According to RPBE//rev-vdW-DF2, an adlayer of NH on Al-terminated NiAl(100) (1.0 nm² cell) (remark: not checked against measurements; the surface itself rearranges; lies above a mixture of thinner and denser layers in rev-vdW-DF2; may be far too high, as forms that rebuild the surface were set aside) has a mean formation energy per adsorbate at 10.0 per nm², against NH$_{3}$(g) and H$_{2}$(g) of -0.60 eV. At the RPBE//rev-vdW-DF2 level, an adlayer of Cp on Si-terminated TaSi2(10-12) (1.53 nm² cell) (remark: not checked against measurements) shows a mean formation energy per adsorbate at 4.6 per nm², against CH$_{4}$(g) and H$_{2}$(g) of 7.39 eV, a mean formation energy per adsorbate at 5.2 per nm², against CH$_{4}$(g) and H$_{2}$(g) of 7.62 eV and a mean formation energy per adsorbate at 5.9 per nm², against CH$_{4}$(g) and H$_{2}$(g) of 7.94 eV. According to r²SCAN+rVV10//rev-vdW-DF2, an adlayer of atomic Ir on Ir(111) (1.03 nm² cell) (remark: not checked against measurements) has an adsorbate formation energy averaged over the layer, 1.0 nm⁻², taking Ir(s) as the zero of energy for Ir of 1.93 eV and an adsorbate formation energy averaged over the layer, 15.5 nm⁻², taking Ir(s) as the zero of energy for Ir of -0.01 eV. At the optB88-vdW//rev-vdW-DF2 level, SiCl on Mo(110) (in-plane cell area 1.12 nm²) (remark: lies above a mixture of thinner and denser layers in rev-vdW-DF2) shows an adlayer energy of formation normalized per adsorbate, 11.6 adsorbates per nm², reference gases SiH$_{4}$, HCl and H$_{2}$ of -1.58 eV. At the RPBE//rev-vdW-DF2 level, a layer of OH adsorbed on the nickel/silicon-terminated (010) face of NiSi (indexed with b < a < c) (in-plane cell area 1.16 nm²) (remark: not checked against measurements) shows a mean formation energy per adsorbate at 0.9 per nm², against H$_{2}$O(g) and H$_{2}$(g) of -0.85 eV and a mean formation energy per adsorbate at 6.9 per nm², against H$_{2}$O(g) and H$_{2}$(g) of -0.98 eV. According to r²SCAN+rVV10//rev-vdW-DF2, an adlayer of NH on Si/Ti-terminated Ti5Si3(0001) (1.44 nm² cell) (remark: not checked against measurements; run without spin, with rev-vdW-DF2's change with spin added) has a mean formation energy per adsorbate at 2.1 per nm², against NH$_{3}$(g) and H$_{2}$(g) of -1.97 eV, a mean formation energy per adsorbate at 4.2 per nm², against NH$_{3}$(g) and H$_{2}$(g) of -1.35 eV, a mean formation energy per adsorbate at 6.3 per nm², against NH$_{3}$(g) and H$_{2}$(g) of -1.08 eV, a mean formation energy per adsorbate at 8.3 per nm², against NH$_{3}$(g) and H$_{2}$(g) of -0.96 eV and a mean formation energy per adsorbate at 10.4 per nm², against NH$_{3}$(g) and H$_{2}$(g) of -0.80 eV. At the rev-vdW-DF2 level, the CHC adsorbate layer on the mixed Mo–Si termination of tetragonal MoSi$_{2}$(110) (in-plane cell area 1.25 nm²) (remark: not checked against measurements; the surface itself rearranges; at best metastable in rev-vdW-DF2) shows a mean formation energy per adsorbate at 9.6 per nm², against CH$_{4}$(g) and H$_{2}$(g) of 3.83 eV. At the rev-vdW-DF2 level, CN adlayer/HfSi(210) (Si-terminated, b < c < a) (in-plane cell area 1.07 nm²) (remark: not checked against measurements; the surface itself rearranges; at best metastable in rev-vdW-DF2; may be far too high, as forms that rebuild the surface were set aside) shows an adlayer energy of formation normalized per adsorbate, 11.2 adsorbates per nm², reference gases CH$_{4}$, NH$_{3}$ and H$_{2}$ of 2.74 eV. At the r²SCAN+rVV10//rev-vdW-DF2 level, an adlayer of Me-amd on Al-terminated RuAl(100) (1.07 nm² cell, Me-amd: N,N'-dimethylacetamidinate) (remark: not checked against measurements) shows an adlayer energy of formation normalized per adsorbate, 0.9 adsorbates per nm², reference gases CH$_{4}$, NH$_{3}$ and H$_{2}$ of 2.67 eV, an adlayer energy of formation normalized per adsorbate, 1.9 adsorbates per nm², reference gases CH$_{4}$, NH$_{3}$ and H$_{2}$ of 2.64 eV, an adlayer energy of formation normalized per adsorbate, 2.8 adsorbates per nm², reference gases CH$_{4}$, NH$_{3}$ and H$_{2}$ of 2.69 eV and an adlayer energy of formation normalized per adsorbate, 3.7 adsorbates per nm², reference gases CH$_{4}$, NH$_{3}$ and H$_{2}$ of 2.93 eV. According to RPBE//rev-vdW-DF2, layer of F adatoms on the (110) surface of RhAl with mixed Al-Rh termination (in-plane cell area 1.01 nm²) (remark: not checked against measurements) has an average formation energy per adsorbate with respect to F$_{2}$ gas, 1.0 adsorbates/nm² of -3.31 eV, an average formation energy per adsorbate with respect to F$_{2}$ gas, 4.0 adsorbates/nm² of -3.28 eV, an average formation energy per adsorbate with respect to F$_{2}$ gas, 5.9 adsorbates/nm² of -3.28 eV and an average formation energy per adsorbate with respect to F$_{2}$ gas, 7.9 adsorbates/nm² of -3.23 eV. According to RPBE//rev-vdW-DF2, Si-terminated MnP-type RhSi(011) with an adlayer of CHC (axes b < a < c) (in-plane cell area 1.58 nm²) (remark: not checked against measurements; the surface itself rearranges; lies above a mixture of thinner and denser layers in rev-vdW-DF2) has a mean formation energy per adsorbate at 5.1 per nm², against CH$_{4}$(g) and H$_{2}$(g) of 4.23 eV and a mean formation energy per adsorbate at 7.6 per nm², against CH$_{4}$(g) and H$_{2}$(g) of 4.47 eV. According to rev-vdW-DF2, atomic H overlayer on Si-terminated TiSi$_{2}$(111), Strukturbericht type C54 (in-plane cell area 1.36 nm²) (remark: not checked against measurements; the surface itself rearranges) has an average formation energy per adsorbate with respect to H$_{2}$ gas, 13.2 adsorbates/nm² of -0.19 eV, an average formation energy per adsorbate with respect to H$_{2}$ gas, 13.9 adsorbates/nm² of -0.19 eV, an average formation energy per adsorbate with respect to H$_{2}$ gas, 17.6 adsorbates/nm² of -0.17 eV, an average formation energy per adsorbate with respect to H$_{2}$ gas, 22.0 adsorbates/nm² of -0.16 eV and an average formation energy per adsorbate with respect to H$_{2}$ gas, 23.5 adsorbates/nm² of -0.14 eV. At the rev-vdW-DF2 level, an adlayer of TiCp on Al-terminated γ-TiAl(110) (1.37 nm² cell) (remark: not checked against measurements) shows a mean energy of formation per adsorbate from Ti(s), CH$_{4}$(g) and H$_{2}$(g) at 0.7 per nm² of 3.79 eV, a mean energy of formation per adsorbate from Ti(s), CH$_{4}$(g) and H$_{2}$(g) at 2.2 per nm² of 3.75 eV, a mean energy of formation per adsorbate from Ti(s), CH$_{4}$(g) and H$_{2}$(g) at 2.9 per nm² of 3.72 eV, a mean energy of formation per adsorbate from Ti(s), CH$_{4}$(g) and H$_{2}$(g) at 3.7 per nm² of 4.12 eV and a mean energy of formation per adsorbate from Ti(s), CH$_{4}$(g) and H$_{2}$(g) at 4.4 per nm² of 4.46 eV. At the r²SCAN+rVV10//rev-vdW-DF2 level, an adlayer of NH2 on Ru(10-11) (0.93 nm² cell) shows a mean formation energy per adsorbate at 1.1 per nm², against NH$_{3}$(g) and H$_{2}$(g) of -1.08 eV, a mean formation energy per adsorbate at 4.3 per nm², against NH$_{3}$(g) and H$_{2}$(g) of -1.06 eV, a mean formation energy per adsorbate at 7.6 per nm², against NH$_{3}$(g) and H$_{2}$(g) of -0.90 eV, a mean formation energy per adsorbate at 9.7 per nm², against NH$_{3}$(g) and H$_{2}$(g) of -0.84 eV, a mean formation energy per adsorbate at 10.8 per nm², against NH$_{3}$(g) and H$_{2}$(g) of -0.71 eV and a mean formation energy per adsorbate at 11.9 per nm², against NH$_{3}$(g) and H$_{2}$(g) of -0.54 eV. At the rev-vdW-DF2 level, N(CH$_{3}$)$_{2}$ adlayer on Si-terminated NbSi$_{2}$(10$\bar{1}$2) (in-plane cell area 1.53 nm²) (remark: not checked against measurements; the surface itself rearranges) shows an adlayer energy of formation normalized per adsorbate, 4.6 adsorbates per nm², reference gases CH$_{4}$, NH$_{3}$ and H$_{2}$ of 1.07 eV, an adlayer energy of formation normalized per adsorbate, 5.2 adsorbates per nm², reference gases CH$_{4}$, NH$_{3}$ and H$_{2}$ of 1.24 eV and an adlayer energy of formation normalized per adsorbate, 5.9 adsorbates per nm², reference gases CH$_{4}$, NH$_{3}$ and H$_{2}$ of 1.44 eV. At the rev-vdW-DF2 level, Al(CH$_{3}$) on Ni(111) (in-plane cell area 0.85 nm²) (remark: not checked against measurements; the surface itself rearranges; at best metastable in rev-vdW-DF2) shows a mean energy of formation per adsorbate from Al(s), CH$_{4}$(g) and H$_{2}$(g) at 13.0 per nm² of 0.14 eV. At the r²SCAN+rVV10//rev-vdW-DF2 level, an adlayer of OH on Sc/Si-terminated ScSi(010) (axes c < a < b) (1.16 nm² cell) (remark: not checked against measurements; the surface itself rearranges) shows a mean formation energy per adsorbate at 6.9 per nm², against H$_{2}$O(g) and H$_{2}$(g) of -1.72 eV, a mean formation energy per adsorbate at 8.6 per nm², against H$_{2}$O(g) and H$_{2}$(g) of -1.71 eV, a mean formation energy per adsorbate at 10.3 per nm², against H$_{2}$O(g) and H$_{2}$(g) of -1.68 eV, a mean formation energy per adsorbate at 12.0 per nm², against H$_{2}$O(g) and H$_{2}$(g) of -1.62 eV and a mean formation energy per adsorbate at 13.8 per nm², against H$_{2}$O(g) and H$_{2}$(g) of -1.56 eV. According to rev-vdW-DF2, a layer of adsorbed (CH$_{3}$)$_{3}$CN on β-Mo$_{2}$N(001) with mixed Mo/N termination (in-plane cell area 1.08 nm²) (remark: not checked against measurements; a forced packing, past saturation) has an adlayer energy of formation normalized per adsorbate, 4.6 adsorbates per nm², reference gases CH$_{4}$, NH$_{3}$ and H$_{2}$ of 2.52 eV and an adlayer energy of formation normalized per adsorbate, 5.6 adsorbates per nm², reference gases CH$_{4}$, NH$_{3}$ and H$_{2}$ of 3.41 eV. At the rev-vdW-DF2 level, NH adlayer on Si-terminated NiSi$_{2}$(111) (in-plane cell area 1.15 nm²) (remark: not checked against measurements; the surface itself rearranges) shows a mean formation energy per adsorbate at 12.2 per nm², against NH$_{3}$(g) and H$_{2}$(g) of 0.12 eV. At the optB88-vdW//rev-vdW-DF2 level, an adlayer of atomic Cl on Al/Co-terminated CoAl(110) (0.91 nm² cell) (remark: not checked against measurements) shows an average formation energy per adsorbate with respect to Cl$_{2}$ gas, 9.9 adsorbates/nm² of -1.95 eV. At the RPBE//rev-vdW-DF2 level, CN on Cu(111) (in-plane cell area 0.9 nm²) shows an adlayer energy of formation normalized per adsorbate, 1.1 adsorbates per nm², reference gases CH$_{4}$, NH$_{3}$ and H$_{2}$ of 3.12 eV, an adlayer energy of formation normalized per adsorbate, 4.4 adsorbates per nm², reference gases CH$_{4}$, NH$_{3}$ and H$_{2}$ of 3.22 eV, an adlayer energy of formation normalized per adsorbate, 5.5 adsorbates per nm², reference gases CH$_{4}$, NH$_{3}$ and H$_{2}$ of 3.33 eV, an adlayer energy of formation normalized per adsorbate, 8.9 adsorbates per nm², reference gases CH$_{4}$, NH$_{3}$ and H$_{2}$ of 3.55 eV and an adlayer energy of formation normalized per adsorbate, 10.0 adsorbates per nm², reference gases CH$_{4}$, NH$_{3}$ and H$_{2}$ of 3.72 eV. At the rev-vdW-DF2 level, a layer of surface-bound SiCl on (021)-oriented ZrSi$_{2}$ with silicon termination (unit cell with c < a < b) (in-plane cell area 0.92 nm²) (remark: not checked against measurements) shows an adlayer energy of formation normalized per adsorbate, 8.7 adsorbates per nm², reference gases SiH$_{4}$, HCl and H$_{2}$ of -1.17 eV and an adlayer energy of formation normalized per adsorbate, 9.8 adsorbates per nm², reference gases SiH$_{4}$, HCl and H$_{2}$ of -1.09 eV. According to RPBE//rev-vdW-DF2, an adsorption layer of CN on the (10$\bar{1}$1) facet of epsilon-phase TaN with nitrogen termination (in-plane cell area 1.12 nm²) (remark: not checked against measurements; lies above a mixture of thinner and denser layers in rev-vdW-DF2) has an adlayer energy of formation normalized per adsorbate, 8.9 adsorbates per nm², reference gases CH$_{4}$, NH$_{3}$ and H$_{2}$ of 2.81 eV. According to rev-vdW-DF2, an adlayer of iPr-amd on Al-terminated θ-CuAl2(001) (1.83 nm² cell, iPr-amd: N,N'-diisopropylacetamidinate) (remark: not checked against measurements) has an adlayer energy of formation normalized per adsorbate, 0.5 adsorbates per nm², reference gases CH$_{4}$, NH$_{3}$ and H$_{2}$ of 4.77 eV, an adlayer energy of formation normalized per adsorbate, 1.1 adsorbates per nm², reference gases CH$_{4}$, NH$_{3}$ and H$_{2}$ of 4.74 eV, an adlayer energy of formation normalized per adsorbate, 1.6 adsorbates per nm², reference gases CH$_{4}$, NH$_{3}$ and H$_{2}$ of 4.83 eV and an adlayer energy of formation normalized per adsorbate, 2.2 adsorbates per nm², reference gases CH$_{4}$, NH$_{3}$ and H$_{2}$ of 5.48 eV. According to r²SCAN+rVV10//rev-vdW-DF2, SiF on Rh(111) (in-plane cell area 1.01 nm²) (remark: the slab's lower magnetic state isn't used) has an adlayer energy of formation normalized per adsorbate, 1.0 adsorbates per nm², reference gases HF, SiH$_{4}$ and H$_{2}$ of -3.36 eV, an adlayer energy of formation normalized per adsorbate, 4.0 adsorbates per nm², reference gases HF, SiH$_{4}$ and H$_{2}$ of -3.39 eV, an adlayer energy of formation normalized per adsorbate, 6.0 adsorbates per nm², reference gases HF, SiH$_{4}$ and H$_{2}$ of -3.38 eV, an adlayer energy of formation normalized per adsorbate, 7.9 adsorbates per nm², reference gases HF, SiH$_{4}$ and H$_{2}$ of -3.36 eV, an adlayer energy of formation normalized per adsorbate, 9.9 adsorbates per nm², reference gases HF, SiH$_{4}$ and H$_{2}$ of -3.18 eV and an adlayer energy of formation normalized per adsorbate, 12.9 adsorbates per nm², reference gases HF, SiH$_{4}$ and H$_{2}$ of -2.72 eV. According to RPBE//rev-vdW-DF2, adsorbed NH$_{2}$ on the Hf/N-terminated (100) surface of HfN (in-plane cell area 1.03 nm²) (remark: not checked against measurements; lies above a mixture of thinner and denser layers in rev-vdW-DF2; the program warned about an electronic state) has a mean formation energy per adsorbate at 3.9 per nm², against NH$_{3}$(g) and H$_{2}$(g) of -0.78 eV and a mean formation energy per adsorbate at 5.8 per nm², against NH$_{3}$(g) and H$_{2}$(g) of -0.79 eV. At the rev-vdW-DF2 level, N/Mo$_{5}$Si$_{3}$(110) adlayer system with atomic N on the Si termination (in-plane cell area 1.01 nm²) (remark: not checked against measurements; the surface itself rearranges; lies above a mixture of thinner and denser layers in rev-vdW-DF2) shows an average formation energy per adsorbate with respect to N$_{2}$ gas, 9.9 adsorbates/nm² of -0.51 eV, an average formation energy per adsorbate with respect to N$_{2}$ gas, 11.9 adsorbates/nm² of -0.66 eV, an average formation energy per adsorbate with respect to N$_{2}$ gas, 13.9 adsorbates/nm² of -0.75 eV and an average formation energy per adsorbate with respect to N$_{2}$ gas, 16.9 adsorbates/nm² of -0.64 eV. According to r²SCAN+rVV10//rev-vdW-DF2, adsorbed CH$_{3}$C on the Al/Ir-terminated (110) surface of IrAl (in-plane cell area 1.02 nm²) (remark: not checked against measurements) has a mean formation energy per adsorbate at 9.8 per nm², against CH$_{4}$(g) and H$_{2}$(g) of 2.69 eV. According to r²SCAN+rVV10//rev-vdW-DF2, SiF on W(110) (in-plane cell area 1.14 nm²) has an adlayer energy of formation normalized per adsorbate, 0.9 adsorbates per nm², reference gases HF, SiH$_{4}$ and H$_{2}$ of -3.06 eV, an adlayer energy of formation normalized per adsorbate, 2.6 adsorbates per nm², reference gases HF, SiH$_{4}$ and H$_{2}$ of -3.07 eV, an adlayer energy of formation normalized per adsorbate, 5.3 adsorbates per nm², reference gases HF, SiH$_{4}$ and H$_{2}$ of -3.03 eV, an adlayer energy of formation normalized per adsorbate, 7.9 adsorbates per nm², reference gases HF, SiH$_{4}$ and H$_{2}$ of -2.97 eV, an adlayer energy of formation normalized per adsorbate, 8.8 adsorbates per nm², reference gases HF, SiH$_{4}$ and H$_{2}$ of -2.91 eV and an adlayer energy of formation normalized per adsorbate, 10.5 adsorbates per nm², reference gases HF, SiH$_{4}$ and H$_{2}$ of -2.80 eV. According to r²SCAN+rVV10//rev-vdW-DF2, an adlayer of WCp on Si-terminated tetragonal WSi2(112) (in-plane cell area 1.66 nm²) (remark: not checked against measurements) has a mean energy of formation per adsorbate from W(s), CH$_{4}$(g) and H$_{2}$(g) at 4.2 per nm² of 5.30 eV. According to r²SCAN+rVV10//rev-vdW-DF2, adsorbed CH$_{2}$CHCH$_{2}$ on the Co/Si-terminated (110) surface of CoSi$_{2}$ (in-plane cell area 1.21 nm²) (remark: not checked against measurements; lies above a mixture of thinner and denser layers in rev-vdW-DF2) has a mean formation energy per adsorbate at 4.1 per nm², against CH$_{4}$(g) and H$_{2}$(g) of 2.57 eV and a mean formation energy per adsorbate at 5.8 per nm², against CH$_{4}$(g) and H$_{2}$(g) of 3.10 eV. According to optB88-vdW//rev-vdW-DF2, CHC adlayer/TiSi(210) (Si-terminated, b < c < a) (in-plane cell area 0.97 nm²) (remark: not checked against measurements; the surface itself rearranges) has a mean formation energy per adsorbate at 6.2 per nm², against CH$_{4}$(g) and H$_{2}$(g) of 3.13 eV, a mean formation energy per adsorbate at 7.2 per nm², against CH$_{4}$(g) and H$_{2}$(g) of 3.23 eV and a mean formation energy per adsorbate at 9.2 per nm², against CH$_{4}$(g) and H$_{2}$(g) of 3.38 eV.